First-principles data

formula; space group; functional; magnetic moment [μB per atom]
InGaTe3; Cc; r2SCAN+rVV10; 0.00